Calculated properties

Ti₄RuCu in No. 123 was studied in HSE03, where its average DOS within approximately ±0.2 eV of the Fermi level equals 0.525 states/eV per atom.
ordered Cs₀.₅Rb₀.₅LaO₂ in No. 187 was studied in SevenNet-0 (machine-learned potential) (remark: without LO-TO splitting), where its ω_max(Γ) equals 381 cm-1.
Within DFT-r2SCAN, YCu₃B₂ in No. 191 is found to have a (ρλ)_c of 7.193 10⁻¹⁶ Ω m².
Within PET-OMAD-S (machine-learned potential), CrB₄ in No. 58 is found to have a G_H of 246.1 GPa, an aggregate Young's modulus Y (VRH) of 563.0 GPa, a max. Γ phonon freq. (computed cell) of 923.4 cm-1, a ν_H of 0.144, a longitudinal sound speed in the polycrystalline material of 11.62 km s⁻¹ and a shear sound speed (polycrystalline) of 7.493 km s⁻¹.
Within DFT-PBEsol, CdAs₂ in No. 33 is found to have a softest optical mode frequency at q = 0 (negative if unstable) of 39.48 cm-1, a direction-averaged lattice contribution to the thermal conductivity at 300 K of 4.357 W/(m·K) and an average κ_L at 300 K (isotopically pure) of 4.387 W/(m·K).
Within MS-B86bl, Mg₅Pd in No. 123 is found to have an average DOS within approximately ±0.2 eV of the Fermi level of 0.345 states/eV per atom.
Ca₂In in No. 139 was studied in DFT-PBEsol, where its E_f equals -0.4 eV per atom.
Within PBEsol+DMFT, AlRhF₆ in No. 148 (uniaxial [11̄00] strain of -1.5%) is found to have a maximum dynamically screened moment of a d shell in the paramagnetic state of 0.042 μB and a max. d-shell μ_inst of 0.777 μB.
NbCoMo₄ in No. 35 (ε_biax = +2.4% in the (001) plane, all other strains zero) was studied in MS0, where its average DOS within approximately ±0.2 eV of the Fermi level equals 0.727 states/eV per atom.
Sc₂SnN in No. 166 was studied in r2SCAN+D3(BJ)-ATM, where its computed band gap equals 0.0 eV.
Al₃P₂As in No. 44 was studied in rVV10 (remark: doubtful), where its effective mass of electrons equals 0.33 m0.
Pd5Sn in C2/m (-3% biaxial strain in the (010) plane) was studied in AM05, where its average DOS within approximately ±0.2 eV of the Fermi level equals 0.621 states/eV per atom.
Pt₇Ag in No. 225 was studied in GFN1-xTB (tight binding), where its bulk elastic modulus equals 185 GPa.
CdMg3ZnS2Te3 in Cm was studied in MACE-MPA-0 (machine-learned potential), where its mean atomic volume equals 29 Å³ per atom.
Within rVV10, SnSH₂ in No. 8 (remark: doubtful) is found to have a softest optical mode frequency at q = 0 (negative if unstable) of 77.77 cm-1.
Within DFT-r2SCAN, CoNiIr₄ in No. 123 is found to have a softest optical mode frequency at q = 0 (negative if unstable) of 72.75 cm-1.
CaMn₂P₂ in No. 164 (uniaxial [0001] strain of -0.75%) was studied in DFT-PBEsol, where its net magnetization equals 0.7 Bohr magnetons per atom.
hexagonal WC in P-6m2 (+2.4% uniaxial strain along [0001]) was studied in DFT (LDA), where its average DOS within approximately ±0.2 eV of the Fermi level equals 0.139 states/eV per atom, its elastic strain energy equals 16.39 meV atom⁻¹ and its uniaxial stress (+ tensile, − compressive) equals 21.25 GPa.
Sc3Zr in P4/mmm was studied in DFT-r2SCAN, where its average DOS within approximately ±0.2 eV of the Fermi level equals 1.479 states/eV per atom, its Fermi-surface average of v_F equals 2.303 10⁵ m/s, its G_H equals 27.02 GPa, its aggregate Young's modulus Y (VRH) equals 70.56 GPa, its single-crystal elastic constant C11 equals 109.7 GPa and its single-crystal elastic constant C12 equals 18.74 GPa.
ScGe in No. 63 (+4.5% shear deformation between [001] and [100]) was studied in DFT-PBEsol (remark: without LO-TO splitting), where its ω_max(Γ) equals 292 cm-1.
SnHg₄Se₄Te in No. 160 was studied in r2SCAN+rVV10, where its volumetric mass density equals 9.198 g/cm^3, its mean nearest-neighbour distance equals 2.848 Å, its unit-cell parameter a equals 4.123 Å, its c equals 50.19 Å and its average nearest-neighbor distance at the 6-coordinate Hg site equals 2.904 Å.
chalcopyrite CuAlTe₂ was studied in SOGGA, where its mean atomic volume equals 27 Å³ per atom.
α-PbO in P4/nmm (-1.5% biaxial strain in the (110) plane) was studied in r2SCAN+rVV10, where its strain perpendicular to the (110) plane equals 0.330 %.
ordered PbGe₀.₅Si₄.₅ in No. 156 was studied in DFT-r2SCAN, where its E_f equals 0.2 eV per atom.